| crystal | space group | case | functional | remark | result | measured |
|---|---|---|---|---|---|---|
| CsHgTlCl6 | P312 | - | rev-vdW-DF2 | doubtful | orientationally averaged effective hole mass (harmonic average) 4.462 m_e | - |
| rock salt PbPo | - | - | HSE06 hybrid DFT | - | lattice parameter a 6.644 Å; theoretical density 9.425 g/cc; ⟨d$_{NN}$⟩ 3.322 Å; minimum distance between any two atoms 3.322 Å | a = 6.59 Å (NaCl type, 298 K), density = 9.6 g/cm³ (halite) |
| Mg$_{3}$PtPd | - | (001) slab, approximately 9 Å in thickness, {110}-oriented with respect to the parent tetragonal axes | r2SCAN meta-GGA | - | mean density of states in a window of roughly ±0.2 eV centred on E$_{F}$ 0.366 states/eV per atom | - |
| Ac$_{2}$FeN$_{3}$ | Immm | titanium on the iron site, substitution level 1/6 | r2SCAN meta-GGA | doubtful: the moment doesn't fit the electron count, so bands are partly filled on this k-mesh | calculated electronic gap between occupied and empty levels 0.000 eV | - |